Computed values

crystal, case, theory, remark, result
clean (0001) facet of Ru, "reaction Ru(tmm)(CO)3 → Ru(tmm)(CO)2* + CO* (Ru(tmm)(CO)3 = tricarbonyl(trimethylenemethane)ruthenium) at a full inhibitor layer of C6H6 (bound by C6H6 → C6H6*; 2.5 per nm²), 1.57 nm² surface unit cell, gas-phase pressure of 10 Pa", transition-state theory on rev-vdW-DF2//r²SCAN+rVV10, "not checked against measurements; from a constrained structure, not a true saddle; includes a rearrangement of the surface; the inhibitors move aside, over an unknown barrier; the top may be a constrained point on the way into the layer; with estimated vibrations", "log10 of the surface reaction rate constant relative to the adsorbed state, k in s⁻¹, T = 250 °C -2.2"
amorphous HfO2 with 6.7 OH per nm², "reaction O-[C5H13O2Si]* + HfCp2Me2 → O-Hf(C5H5)2Me* + [C5H13O2Si]Me* (HfCp2Me2 = bis(cyclopentadienyl)dimethylhafnium) at a full inhibitor layer of trimethoxy(propyl)silane (bound by Si(nPr)(OMe)3 + H* → SiC5H13O2* + CH4O; 2.5 per nm²), less one molecule per cell,, 1.19 nm² cell, gas at 10 Pa", transition-state theory on optB88-vdW//r²SCAN+rVV10, not checked against measurements; an unconfirmed saddle; one patch of a glass that a learned potential made; with estimated vibrations, "log10 of the surface reaction rate constant relative to the adsorbed state, k in s⁻¹, T = 250 °C -10.6"
amorphous Si3N4 with 4.3 NH2 and 4.3 NH per nm², "reaction [C2H3O2]* + Ru(EtCp)2 → EtCp* + [C2H3O2]Ru(EtCp) (Ru(EtCp)2 = bis(ethylcyclopentadienyl)ruthenium) at a full inhibitor layer of acetic acid (bound by AcOH + NH2* → C2H3O2* + NH3; 4.3 per nm²), 1.16 nm² cell, gas at 10 Pa", transition-state theory on HSE06-D3(BJ)//r²SCAN+rVV10, "not checked against measurements; from a constrained structure, not a true saddle; its edge-sharing tetrahedra may be unusually reactive; one patch of a glass that a learned potential made; the slab has a lower form; with estimated vibrations", "log10 of the surface reaction rate constant relative to the adsorbed state, k in s⁻¹, T = 250 °C -45.7"
amorphous Al2O3 with 7.2 OH per nm², "reaction O-H* + MoCl5 → O-MoCl4* + HCl at a full inhibitor layer of butylphosphonic acid (bound by BuPO3H2 + OH* → PC4H10O3* + H2O; 5.4 per nm²), less one molecule per cell,, 1.11 nm² cell, gas at 10 Pa", transition-state theory on optB88-vdW//r²SCAN+rVV10, "not checked against measurements; from a constrained structure, not a true saddle; one patch of a glass that a learned potential made; the reference layer relaxed to a lower form; the slab has a lower form; the true top may be higher; with estimated vibrations", "log10 of the surface reaction rate constant relative to the adsorbed state, k in s⁻¹, T = 400 °C -7.4"
a-SiO2 surface terminated by 4.1 Si-CH3 nm⁻², "reaction HfCl4 → HfCl3* + Cl*, 1.45 nm² surface unit cell, gas-phase pressure of 10 Pa", transition-state theory on ωB97M-V//r²SCAN+rVV10, r2SCAN+rVV10 missed its lab check on sticking probabilities; an unconfirmed saddle; may include the release of crowding strain; one patch of a glass that a learned potential made; the slab may have a lower form; with estimated vibrations, "log10 of the surface reaction rate constant relative to the adsorbed state, k in s⁻¹, T = 250 °C -6.2"
clean (110) facet of W, "reaction MoF6 → MoF6* (between the inhibitors) at a full inhibitor layer of pyridine (bound by pyridine → C5H4N* + ½ H2; 4.7 per nm²), less one molecule per cell,, 1.48 nm² surface unit cell, gas-phase pressure of 10 Pa", transition-state theory on rev-vdW-DF2//r²SCAN+rVV10, "not checked against measurements; from a constrained structure, not a true saddle; the adsorbed precursor is ionized, so this holds only at about one per cell; the inhibitors move aside, over an unknown barrier; the top may be a constrained point on the way into the layer; with estimated vibrations", "log10 of the surface reaction rate constant relative to the adsorbed state, k in s⁻¹, T = 400 °C 10.7"
clean (100) surface of TiN, "reaction [C5H7O2]* + Mo(NMe2)4 → NMe2* + [C5H7O2]Mo(NMe2)3* (Mo(NMe2)4 = tetrakis(dimethylamido)molybdenum) at a full inhibitor layer of acetylacetone (enol) (bound by Hacac → C5H7O2* + ½ H2; 3.4 per nm²), 1.78 nm² surface unit cell, gas-phase pressure of 10 Pa", transition-state theory on rev-vdW-DF2//r²SCAN+rVV10, "not checked against measurements; a structure isn't fully relaxed; from a constrained structure, not a true saddle; its electronic state is in doubt; with estimated vibrations", "log10 of the surface reaction rate constant relative to the adsorbed state, k in s⁻¹, T = 250 °C -34.7"
hydroxylated m-ZrO2(-111) with 4.5 bridging OH/nm², "reaction Ru(tmm)(CO)3 → Ru(tmm)(CO)2* + CO (Ru(tmm)(CO)3 = tricarbonyl(trimethylenemethane)ruthenium) at a full inhibitor layer of butylphosphonic acid (bound by BuPO3H2 + OH* → PC4H10O3* + H2O; 4.5 per nm²), less one molecule per cell,, 1.33 nm² surface unit cell, gas-phase pressure of 10 Pa", transition-state theory on ωB97M-V//r²SCAN+rVV10, "not checked against measurements; a surface atom is drawn up, over an unknown barrier; from a constrained structure, not a true saddle; the reference layer relaxed to a lower form; with estimated vibrations", "log10 of the surface reaction rate constant relative to the adsorbed state, k in s⁻¹, T = 250 °C -46.6"